Simulation summary

kyanite (Al2SiO5) [P-1], Sn substituting for Si (site 2 of 2), 1 in 4 / AM05 / calculated largest gap near EF: 4.090 eV / calculated ε(lowest unoccupied) − ε(highest occupied): 4.090 eV [measured: undoped Al2SiO5 (kyanite, P-1): band gap 9.4 eV (300 K, normal-incidence specular reflectance)]
Zn₆Pt₃Sr₂ [P6̄2m] / PET-OMat-S (machine-learned potential) (remark: without LO-TO splitting) / highest phonon wavenumber at q = 0 (without LO–TO splitting): 200 cm^-1
Ti3Nb2 [I4/mmm], (001) surface, 21.8 Å film / r²SCAN+D3(BJ) / E_surf: 2.16 J m⁻²
Sc8As3SeS4 [R-3m], Sn substituting for As, 1 in 6 / HSE06 / average DOS within approximately ±0.4 eV of the Fermi level: 0.328 states/eV per atom
LuCu6O8 [Fm-3m] / HSE06 / Hill-averaged Poisson ratio: 0.360
Ag₂AuPt(112̄0) surface [P6̄m2], 5.6 Å film / r2SCAN / mean distance to the closest neighbouring atom: 2.710 Å / slab thickness between the outermost nuclei: 4.288 Å / shortest interatomic distance: 2.586 Å
Al₂InP₂As [Cm] / PET-OMat-S (machine-learned potential) / Voigt–Reuss–Hill shear modulus: 38.67 GPa / Hill-averaged Young's modulus: 97.84 GPa / Hill-averaged Poisson ratio: 0.265 / Vickers hardness HV from an empirical formula: 5.839 GPa / longitudinal sound velocity vl (polycrystalline): 5.785 km/s / isotropic aggregate VS: 3.270 km/s
GaZr₄Hf₂Sb₂ [Amm2] / PET-MAD-S 1.6 (machine-learned potential) / isotropic aggregate VS: 2.393 km/s / θD from the mean sound velocity: 284.5 K
Al₇NAs₆ [R3], neutral As self-interstitial, 42-atom cell / WC / calculated ε(lowest unoccupied) − ε(highest occupied): 0.000 eV
TiVRuSi2 [Pmc21] / r2SCAN (remark: doubtful: the cell and its end members may not have kept one structure) / ΔE_mix vs. P4/mbm Ti₂RuSi₂ and P4/mbm V₂RuSi₂: 11.14 meV atom⁻¹
Ga₂Au₃AgTi₂ [P4mm] / r2SCAN / ΔEf: -0.23 eV/atom
Si₇Ge₄Sn₃ [Cm], neutral Si vacancy (site 3 of 7), 42-atom cell / HSE06 / calculated ε(lowest unoccupied) − ε(highest occupied): 0.000 eV
In₂ZnGeN₄(100) surface [I4̄2m], 4.8 Å film / HISS / calculated band-gap energy: 0.23 eV
Nb₁₃Ti₃ [Amm2], Hf substituting for Nb (site 2 of 7), 3.85% Hf / MS0 / average DOS within approximately ±0.4 eV of the Fermi level: 1.431 states/eV per atom
Ni₃CuTi₁₂ [I4/mmm] / PBEsol+DMFT / largest paramagnetic-state d-shell local moment at long times: 0.180 μB / maximum equal-time d-shell moment: 1.674 μB / m*/m_band: 1.232
BiHgBaNa [F4̄3m] / mBEEF (remark: doubtful) / harmonic average of the effective mass of holes over crystal directions: 0.229 m_0
NpNa₄O₅ [I4/m] / HSE06 / calculated band-gap energy: 4.08 eV
Sn₄InPd₃Sr₂ [P4̄m2], neutral Sn self-interstitial, 30-atom cell, from the pure elements / r²SCAN+SOC (remark: doubtful: it includes the strain energy of another functional's geometry) / energy of formation: 1.13 eV
ordered AlP₀.₄Sb₀.₆ [I4̄m2], neutral Al-on-Sb antisite defect (site 2 of 2), 50-atom cell, from the pure elements / HSE06 (remark: doubtful: it includes the strain energy of another functional's geometry) / energy of formation: 2.81 eV
InPd, (001)-oriented slab, about 10 Å thick, with Al for the outermost In / HSE12s / E_vac − EF: 4.46 eV
Ruddlesden–Popper V₂Sr₃O₇, K substituting for Sr (9-fold site), 1 in 12 / PBEsol (remark: doubtful) / ΔE_sub: 2.51 eV
Sb₆Se₂Te₇ [Cm], 2D slab, 1 layer / HSEsol / calculated smallest direct gap: 1.177 eV
MoV(110) surface [Pm3̄m], 10.7 Å film / r2SCAN / E_vac − EF: 4.64 eV
V2Mn3Ru3 [R3m], neutral Mn vacancy (next to 3 Mn, 5 Ru and 6 V), 32-atom cell, from the pure elements / PBEsol (remark: doubtful) / energy of formation: 1.80 eV